{"compound": "titanium trisulphide", "space_group": "#11", "method": "HSE06", "calculated monolayer band gap [eV]": 1.12}
{"compound": "lithium propanoate", "space_group": "#14", "method": "HSE06", "calculated monolayer band gap [eV]": 6.68}
{"compound": "VSbSe₄", "space_group": "#12", "method": "HSE06", "calculated monolayer band gap [eV]": 0.81}
{"compound": "InGeAsS", "space_group": "#156", "method": "r2SCAN+rVV10", "calculated monolayer band gap [eV]": 1.95}
{"compound": "iron monoselenide", "space_group": "#13", "method": "r2SCAN+rVV10", "calculated monolayer band gap [eV]": 0.09, "calculated minimum vertical band gap of the free-standing layer [eV]": 0.16}
{"compound": "Ba2Ir2SnSi", "space_group": "P4mm", "method": "r2SCAN+rVV10", "calculated monolayer band gap [eV]": 0.00}
{"compound": "UBr₂Cl₂", "space_group": "#12", "method": "r2SCAN+rVV10", "calculated monolayer band gap [eV]": 0.92, "calculated monolayer minimum same-spin direct bandgap [eV]": 0.95, "calculated monolayer band gap with spin-orbit coupling [eV]": 0.78}
{"compound": "magnesium thioaluminate", "space_group": "#166", "method": "HSE06", "calculated monolayer band gap [eV]": 3.06}
{"compound": "C₁₀H₈CdCl₂N₂", "space_group": "#50", "method": "r2SCAN+rVV10", "calculated monolayer band gap [eV]": 2.29, "calculated minimum vertical band gap of the free-standing layer [eV]": 2.54}
{"compound": "CuC5N2H5I", "space_group": "P-1", "method": "r2SCAN+rVV10", "calculated monolayer band gap [eV]": 0.57, "calculated monolayer band gap with spin-orbit coupling [eV]": 0.52}
{"compound": "TiSnO₃", "space_group": "#148", "method": "r2SCAN+rVV10", "calculated monolayer band gap [eV]": 2.50, "calculated minimum vertical band gap of the free-standing layer [eV]": 2.76, "calculated monolayer band gap with spin-orbit coupling [eV]": 2.49}
{"compound": "CdGa₂I₆", "space_group": "#146", "method": "HSE06", "calculated monolayer band gap [eV]": 2.90}